Calculated properties

With r2SCANh, we obtain for cubic zirconium oxide sulfide a calculated electronic band gap of 3.5 eV.